compound  space group  case  functional  remark  result
4H-SiC  P63mc  Cl on C's site next to Ti on Si's site, 4H polytype, charge -1, spin 1, on the quasi-cubic site of C and the quasi-cubic site of Si, about Cs symmetry, nucleus: Ti with 4 C at 2.05 to 2.47 Å and 1 Cl at 2.37 Å, part of the defect and with the most spin  r²SCAN on HSE06 geometries  -  local spin population from Voronoi analysis 1.192 electrons
monoclinic hafnium dioxide  -  H–W complex (H_i–W_Hf), charge -1, spin 1, about C1 symmetry, nucleus: O with 2 Hf at 2.04 to 2.06 Å and 1 W at 2.18 Å, 2.18 Å from the atom with the most spin  r²SCAN on HSE06 geometries  -  local spin population from Voronoi analysis 0.032 electrons
zinc-blende SiGe  F-43m  Fe on Si's site, an ordered alloy, charge 0, spin 2, about C3v symmetry, nucleus: Ge with 4 Si at 2.39 to 2.40 Å, 6.06 Å from the atom with the most spin, mean of 6 alike  PBEsol on HSE06 geometries  not a gapped ground state in this method  local spin population from Voronoi analysis 0.018 electrons
monoclinic zirconium oxide  #14  S on the O site (S_O), charge +1, spin 1/2, on the O site with 3 Zr at a mean 2.09 Å, about C1 symmetry, nucleus: Zr with 6 O at 2.06 to 2.27 Å and 1 S at 2.45 Å, 2.45 Å from the atom with the most spin  DD-PBE0 on HSE06 geometries  this charge is never the stable one  local spin population from Voronoi analysis 0.012 electrons
cubic Y2O3  Ia-3  Sb on Y's site, charge -3, spin 1/2, on the Y site with 6 O at a mean 2.28 Å, about C2 symmetry, nucleus: Y with 6 O at 2.19 to 2.35 Å, 5.85 Å from the atom with the most spin, mean of 2 alike  DD-PBE0 on HSE06 geometries  this charge is never the stable one  local spin population from Voronoi analysis 0.003 electrons
sapphire (aluminium oxide)  -  Os on the Al site (Os_Al), charge 0, spin 1/2, about C3 symmetry, nucleus: Os with 6 O at 2.02 to 2.04 Å, part of the defect and with the most spin  r²SCAN on HSE06 geometries  -  local spin population from Voronoi analysis 0.765 electrons
elemental silicon  -  Te–Te complex (Te_Si–Te_Si), charge +1, spin 1/2, about C3v symmetry, nucleus: Si with 4 Si at 2.35 to 2.36 Å, 5.73 Å from the atom with the most spin, mean of 6 alike  DD-PBE0 on HSE06 geometries  probably depends on the cell's size  local spin population from Voronoi analysis 0.006 electrons
hafnium zirconate  #7  Si–Sc complex (Si_Hf–Sc_Hf), polar orthorhombic phase, Hf and Zr in alternate (001) planes, charge 0, spin 1/2, about C1 symmetry, nucleus: Hf with 7 O at 2.10 to 2.23 Å, 3.63 Å from the atom with the most spin  DD-PBE0 on HSE06 geometries  a lower, rearranged state exists  local spin population from Voronoi analysis -0.001 electrons
cubic diamond (carbon)  -  substitutional Zr atom (Zr_C), charge -1, spin 1/2, about D2d symmetry, nucleus: Zr with 12 C at 1.93 to 2.60 Å, part of the defect and with the most spin  PBEsol on HSE06 geometries  -  local spin population from Voronoi analysis 0.382 electrons
β-trisilicon tetranitride  -  interstitial Rh atom (Rh_i), charge +2, spin 1/2, about Ci symmetry, nucleus: Si with 4 N at 1.72 to 1.80 Å, 3.45 Å from the atom with the most spin, mean of 2 alike  PBEsol on HSE06 geometries  -  local spin population from Voronoi analysis 0.000 electrons
aluminium nitride  -  Tc on the Al site (Tc_Al), charge -2, spin 2, about Cs symmetry, nucleus: Tc with 4 N at 2.13 to 2.28 Å, part of the defect and with the most spin  hybrid DFT (HSE06)  -  local spin population from Voronoi analysis 2.931 electrons; PAW-sphere s spin population of the atom 0.019 electrons; spin-up minus spin-down p occupation in the atom's PAW sphere 0.055 electrons; d contribution to the site's PAW-sphere spin magnetisation 2.352 electrons; f-orbital spin population in the atom's PAW sphere 0.001 electrons
hafnium orthosilicate  #141  vacancy–Ti complex (V_O–Ti_Hf), charge +1, spin 1/2, about Cs symmetry, nucleus: Hf with 8 O at 2.11 to 2.27 Å, 3.62 Å from the atom with the most spin  PBEsol on HSE06 geometries  -  local spin population from Voronoi analysis 0.003 electrons
gallium(III) arsenide  -  vacancy–S complex (V_Ga–S_As), charge -1, spin 1/2, about Cs symmetry, nucleus: Ga with 4 As at 2.44 to 2.47 Å, 2.44 Å from the atom with the most spin, mean of 2 alike  hybrid DFT (HSE06)  -  local spin population from Voronoi analysis 0.007 electrons; PAW-sphere s spin population of the atom -0.002 electrons; spin-up minus spin-down p occupation in the atom's PAW sphere 0.001 electrons; d contribution to the site's PAW-sphere spin magnetisation 0.005 electrons
α-quartz silicon dioxide  -  H–S complex (H_i–S_O), charge 0, spin 1/2, about C1 symmetry, nucleus: Si with 3 O at 1.60 to 1.61 Å and 1 S at 2.08 Å, 2.91 Å from the atom with the most spin  r²SCAN on HSE06 geometries  this charge is never the stable one  local spin population from Voronoi analysis 0.009 electrons
zinc-blende GaP  F-43m  Cd on Ga's site next to interstitial H, charge -1, spin 1/2, about C3v symmetry, nucleus: Ga with 4 P at 2.36 to 2.37 Å, 2.97 Å from the atom with the most spin, mean of 3 alike  r²SCAN on HSE06 geometries  this charge is never the stable one  local spin population from Voronoi analysis 0.005 electrons
hexagonal lanthanum(III) oxide  -  H–N complex (H_i–N_O), charge -1, spin 1/2, on the O site with 6 La at a mean 2.73 Å, about C3v symmetry, nucleus: La with 7 O at 2.30 to 2.78 Å, 4.6 Å from the atom with the most spin, mean of 3 alike  PBEsol on HSE06 geometries  this charge is never the stable one  local spin population from Voronoi analysis 0.008 electrons